We ran HSEsol on Pb replacing Zr (PbZr) in monoclinic zirconium oxide (in its lowest form at each charge) (remark: not checked against measurements) and found that its (0/-2) transition level above the valence band is 3.23 eV, its rate of change with pressure of ET − EV for the (0/-2) level is 43 meV/GPa and its pressure coefficient of the depth of the (0/-2) charge transition level below the conduction band edge is -36 meV/GPa.

We ran DFT-r2SCAN on polar orthorhombic (Pca21) Hf0.5Zr0.5O2 with Bi on 12.5% of the cation sites and compensating vacancies on 3.12% of the O sites (stress-free, one quasi-random Hf14Zr14Bi4O62 cell, uniform polarization reversal through the tetragonal structure) (remark: the same calculation in r2SCAN+rVV10 missed its lab check; real films switch at far lower fields) and found that its intrinsic coercive field from max. dE/dP along the path, forward switching is 10.2 MV/cm and its intrinsic coercive field from the maximum slope of the switching path, backward is 8.7 MV/cm.

When a C atom (in CH4, which has no bond to the surface; bonded to 4 H) of reacted AlMe2(OiPr) (split into C4H10AlO (on Ru) and CH4 (with H from the slab, with no bond to the surface)) on H-covered Ru(0001) (θ = 1 ML, fcc sites) (coverage 0.99 per nm²) is calculated with r2SCAN ΔSCF on r2SCAN+rVV10 geometries (remark: its lab check passed, but had no case like this; other products may be lower; the hole is probably overscreened in this small cell), the Fermi-referenced C 1s XPS binding energy calibrated to a single measured peak is 284.56 eV.

When a struck N lattice atom in Si3N4 (silicon nitride) (β-Si3N4 structure, off the threefold axes, bonded to 3 Si, 182-atom cell at 0 K, kicked about 3° off [0001], 34° from pointing at a bonded neighbour, on a line that passes 0.1 Å from the N atom 2.9 Å ahead) is calculated with r2SCAN molecular dynamics (remark: not checked against measurements; an atom ends near the limit at which its site counts as vacant), the threshold displacement energy for Frenkel pair formation (not necessarily involving the struck atom) is 28.4 eV.

When gaseous Os(OH)3 (name: trihydroxoosmium) is calculated with ωB97M-V//ωB97X-D3(BJ), the energy of the relaxed cation relative to the cation at the neutral geometry is -0.33 eV.

We ran HSE06 on r2SCAN geometries on a Ga atom (bonded to 4 O at 1.83 to 1.87 Å) in amorphous InGaZnO4 (cooled at 270 K/ps) (defect-free, quenched sample 7) (remark: such values missed their lab check; a learned potential made the glass) and found that its gallium-71 quadrupolar coupling C_Q is -9.3 MHz.

When the gas-phase reaction BBr3 → BBr2 + Br is calculated with PBE0-D3(BJ) (remark: not checked against measurements), the molar reaction enthalpy at 298 K is 405.6 kJ/mol and the ΔrS(298 K, 1 bar) is 144 J/(mol K).

When interstitial As in diamond-cubic Ge in Fd-3m (charge -1, no free-carrier scattering, 1e20 defects/cm³) is calculated with HSE06 (partly with r2SCAN force constants) + T-matrix and Boltzmann transport (remark: the same calculation in r2SCAN missed its lab check on dopants that give free carriers; from a small supercell, whose images affect the defect strongly), the average inverse relaxation time for phonon-defect scattering at 0.5 THz is 0.10 ns⁻¹, the average inverse relaxation time for phonon-defect scattering at 1 THz is 3.0 ns⁻¹, the average inverse relaxation time for phonon-defect scattering at 1.5 THz is 56 ns⁻¹, the average inverse relaxation time for phonon-defect scattering at 2 THz is 120 ns⁻¹, the average inverse relaxation time for phonon-defect scattering at 3 THz is 90 ns⁻¹ and the average inverse relaxation time for phonon-defect scattering at 4 THz is 44 ns⁻¹.

When Sr7Au3 in P63mc (r2SCAN structure) is calculated with r2SCAN+SOC + Boltzmann transport with a constant mean free path (remark: the same calculation in r2SCAN missed its lab check), the Hall carrier density at 295 K from the absolute value of the average Hall coefficient is 2.44 ×10²² cm⁻³ and the 295 K Hall mobility per nm of MFP is 0.579 cm² V⁻¹ s⁻¹.

We ran HSE06 on r2SCAN geometries on an O atom (bonded to 4 Ga; to 3 Ga without the defect; 2.92 Å from the defect) at an O vacancy (charge 0; the missing O was bonded to 3 Ga; nearest metals Ga at 1.4 Å, Ga at 1.5 Å, Ga at 2.1 Å, Ga at 3.2 Å and Ga at 3.3 Å) in amorphous Ga-Zn oxide (Ga:Zn = 5:1) (remark: such values missed their lab check; a learned potential made the glass) and found that its electric quadrupole coupling constant C_Q of the O-17 nucleus is 3.54 MHz.

When the model's 4 O atoms bonded to three In in the amorphous In3GaZn2O8 in a stack of amorphous Al2O3 on amorphous In3GaZn2O8 is calculated with PBEsol on HSE06 geometries (remark: atoms' shifts narrowly missed their lab check; one small model of the interface), the mean initial-state O 1s binding energy shift relative to the average in the amorphous In3GaZn2O8 interior is -0.22 eV, the minimum initial-state O 1s core-level shift relative to the mean line inside the amorphous In3GaZn2O8 is -0.31 eV and the max. initial-state O 1s BE shift (vs. mean BE inside the a-In3GaZn2O8) is -0.09 eV.

When an O atom (bonded to 2 In and 1 Ga at 1.84 to 2.16 Å) in amorphous In-Ga-Zn oxide (In:Ga:Zn = 3:1:2) (defect-free, quenched sample 4) is calculated with HSE06 on r2SCAN geometries (remark: such values missed their lab check; a learned potential made the glass), the electric quadrupole coupling constant C_Q of the O-17 nucleus is 6.31 MHz.

When a C atom (in C4H13N2OSn; bonded to 3 H and N; one of 4 alike) of the adsorbed product of the step O-Sn(NMe2)3* + H2O → O-Sn(NMe2)2(OH)* + HNMe2 (earlier: Sn(NMe2)4 binds at O-H and loses NMe2 as HNMe2) on α-cristobalite SiO2(101) with 4.9 single silanols per nm² (coverage 0.61 per nm²) is calculated with r2SCAN ΔSCF on r2SCAN+rVV10 geometries (remark: its lab check passed, but had no case like this; the product may have lower forms), the C 1s core-electron binding energy (CEBE) from the adsorbate-free substrate's vacuum level on a scale anchored to one measured line is 291.22 eV.

We ran transition-state theory on optB88-vdW//r2SCAN+rVV10 on the reaction Mo(C6H6)2 → C12H11Mo* + H* (by C-H scission, on the surface's metal atoms) at a full inhibitor layer of butanethiol (bound by BuSH → C4H9S* + ½ H2; 5.6 per nm²) on clean TiN(100) (1.78 nm² cell, gas at 10 Pa) (remark: not checked against measurements; from a constrained structure, not a true saddle; its electronic state is in doubt; the inhibitors move aside, over an unknown barrier; the reference layer relaxed to a lower form; with estimated vibrations) and found that its common logarithm of the forward reaction rate coefficient (per second, from the adsorbed state) at 250 °C is -54.5.

We ran CCSD(T)//ωB97X-D3(BJ) on the gas-phase reaction SiCl3(CH2CH2CH3) + Si(O)(OSiH3)3 → SiCl3(CH2CHCH3) + Si(OH)(OSiH3)3 (second reactant: a molecular model of a non-bridging oxygen, which is an Si-O radical; surface modeled: silica) (remark: not checked against measurements) and found that its ΔH of reaction at 298 K is -109.0 kJ/mol.

We ran r2SCAN ΔSCF on an O atom (neighbours Zn at 1.92 Å (which has 3 O), Zn at 2.00 Å (5 O), In at 2.08 Å (4 O); 3.13 Å from the defect) at interstitial H (charge -1; as H on metal; nearest metals Zn at 1.6 Å, In at 2.3 Å, In at 2.5 Å, Zn at 2.8 Å and In at 3.1 Å) in amorphous In-Zn-O with In:Zn = 1:2 (remark: not checked against measurements; a learned potential made the glass; the structure isn't a minimum in HSE06; usually not the lowest form at this charge; includes a lasting rearrangement of the glass; without the cell's charged background, about 0.2 eV higher per unit of positive charge) and found that its EB(O 1s) − ⟨EB(O 1s, defect-free film)⟩ is 0.33 eV.